Calculated properties

Compound & Symmetry & System & Theory & Formation energy [eV/atom] \\
\hline
trigonal Ge$_{2}$Bi$_{2}$S$_{5}$ & P3m1, trigonal & ordered P3m1 structure with 21% unlike-atom pairs & rev-vdW-DF2 & -0.34 \\
hexagonal Ti$_{3}$Te$_{4}$ & P6$_{3}$/m, hexagonal & - & DFT (LDA) & -0.81 \\